Calculated properties

| compound | space group | functional | fully spin-polarised energy range at the top of the valence band [eV] | energy of the other spin channel's band edge above the conduction band minimum [eV] |
|---|---|---|---|---|
| monoclinic Tl4CoBr6 | Cc, monoclinic | r2SCAN+U+rVV10 | 0.02 | 0.77 |
| monoclinic Na3Sc2PuSe6 | C2/m, monoclinic | r²SCAN | 0.89 | 0.37 |
| monoclinic NH4GdP4O12 | C2/c, monoclinic | r²SCAN | 0.00 | 1.18 |
| tokyoite (Ba2MnV2O8(OH)) | - | r2SCAN+U | 1.03 | 1.52 |
| Cs3NbF6 | P-1 | r²SCAN | 5.65 | 0.68 |
| tetragonal Cs4RbPu3O12 | I4/mmm, tetragonal | r2SCAN+U | 0.16 | 0.08 |
| triclinic CuPtF6 | P-1, triclinic | r²SCAN | 0.47 | 1.29 |
| trigonal NiPdV2O8 | P-3m1, trigonal | r2SCAN+U | 0.16 | 0.02 |
| monoclinic Cs2LiMnCl6 | C2/m, monoclinic | r2SCAN+U+rVV10 | 0.66 | 2.63 |
| monoclinic Tl4US4 | C2/m, monoclinic | r2SCAN+rVV10 | 0.98 | 0.31 |
| cubic Ba2CeNpO6 | Fm-3m, cubic | r2SCAN+U | 1.74 | 0.00 |
| monoclinic CsTl2CeBr6 | P2_1/c, monoclinic | r2SCAN+U | 0.90 | 0.84 |
| trigonal CsKReF6 | P-31c, trigonal | r²SCAN | 3.83 | 0.89 |
| Tl2NiMn2O6 | R-3 | r2SCAN+U+rVV10 | 0.08 | 0.36 |
| Rb2NpBr4F2 | C2/m | r2SCAN+U | 0.38 | 0.62 |
| monoclinic CaMn3(P2O7)2 | P2_1/c, monoclinic | r2SCAN+U | 0.08 | 0.19 |
| rhombohedral Ti3V2W(PO4)6 | R3, rhombohedral | r2SCAN+U | 0.18 | 0.06 |
| monoclinic C12H16Cl2CuN8 | C2/c, monoclinic | r2SCAN+rVV10 | 0.03 | 2.11 |
| monoclinic K3Y2PuSe6 | C2/m, monoclinic | r2SCAN+rVV10 | 0.96 | 0.61 |
| CsCdNpSe3 | Cmcm | r2SCAN+rVV10 | 1.63 | 0.04 |
| orthorhombic FrCoFeF6 | Imma, orthorhombic | r2SCAN+U | 0.48 | 2.04 |
| monoclinic Li2BaNpF8 | C2, monoclinic | r2SCAN+U | 1.99 | 0.85 |
| orthorhombic CsAgNiF5 | Imma, orthorhombic | r2SCAN+U | 0.11 | 3.21 |
| rhombohedral GeNb3(PO4)6 | R3, rhombohedral | r²SCAN | 3.56 | 0.20 |